Calculated properties

| crystal | symmetry | theory | Nb-site V$_{zz}$ [×10²¹ V/m²] | η$_{Q}$(Nb) | size of the Nb NMR quadrupolar coupling C$_{Q}$ [MHz] | highest ν$_{NQR}$(Nb) [MHz] | Cu-site V$_{zz}$ [×10²¹ V/m²] | η$_{Q}$(Cu) |
|---|---|---|---|---|---|---|---|---|
| monoclinic NbCuZn | P2$_{1}$/m | r2SCAN | 3.62 | 0.28 | 28.0 | 4.64 | 0.49 | 0.12 |